Crystal, Symmetry, Theory, Result
Ba2Pd(AsO4)2, C2/m, DFT (r2SCAN), NN As–O separation 1.66 angstrom; NN Pd–O separation 2.02 angstrom; NN Ba–O separation 2.61 angstrom
MgPd14Sb, P4/mmm, DFT (r2SCAN), calculated electronic band gap 0.00 eV
SrCeCuSe4, P21/m, r2SCAN+rVV10, average Bader charge of Sr 1.52 e; average Bader charge of Ce 1.82 e; average Bader charge of Cu 0.35 e; average Bader charge of Se -0.92 e
HfNb5Mo6, Immm, DFT (r2SCAN), Hf 5d orbital occupancy per atom 3.0; Hf 5d-band center vs. E_F (occupied states) -1.82 eV; Nb 4d orbital occupancy per atom 4.2; Nb 4d-band center vs. E_F (occupied states) -2.03 eV; Mo 4d orbital occupancy per atom 5.3; Mo 4d-band center vs. E_F (occupied states) -1.88 eV